Calculated properties

## monoclinic SbScSeTe2 in No. 12
r²SCAN+rVV10 results
mean atomic volume: 30.1 Å³/atom

## tetragonal cerium nickel oxide Ce3Ni2O6 in No. 139
DFT-r2SCAN results
remark: doubtful
mean atomic volume: 12.9 Å³/atom

## orthorhombic AlAsGa2Sb2 in No. 44
DFT-PBEsol results
mean atomic volume: 26.6 Å³/atom

## rhombohedral beryllium cadmium zinc selenide BeCdZn2Se4 in No. 160
MACE-MPA-0 (machine-learned potential) results
mean atomic volume: 23.6 Å³/atom